Within r2SCAN+U+rVV10, LiTiCl4 (P2/m) is found to have a magnetic transition temperature from mean-field theory (MFT) of 42 K, a Curie-Weiss temperature θCW of -46 K, a spin-wave bandwidth of 21 meV, a max. magnon speed of 11 km s⁻¹ and a lowest magnon velocity of 0.68 km s⁻¹.